First-principles data

rev-vdW-DF2 gives BCl₃_ads on molybdenum (110) a shortest Cl–Mo bond length between adsorbate and surface of 2.54 Å, a shortest B–Mo bond length between adsorbate and surface of 2.36 Å and a max. Cl-B bond length (adsorbate) of 1.90 Å.